Pd4Mg3Al (P4/mmm, No. 123) (P4/mmm ordering, 50% unlike pairs) was studied in DFT-r2SCAN, where its cell volume per atom equals 15.2 Å^3/atom. Pd3Te8 (R-3, No. 148) (+0.8% uniaxial deformation along [0001]) was studied in DFT-r2SCAN, where its cell volume per atom equals 25.6 Å^3/atom. Within DFT-r2SCAN, Sn8Si7C (R3m, No. 160) (1 GPa) is found to have a cell volume per atom of 25.4 Å^3/atom. Within DFT-r2SCAN, Mn4Cu3Al (Immm, No. 71) is found to have a cell volume per atom of 11.3 Å^3/atom.